Task: estimate the r2SCAN+rVV10 result for BaI₂(001) grown on Y₂SiO₅(201̄).
Answer: work of interfacial separation 0.77 J m-2, shortest nearest-neighbour distance across the interface 2.47 angstrom and dipole-induced potential shift at the interface -0.21 eV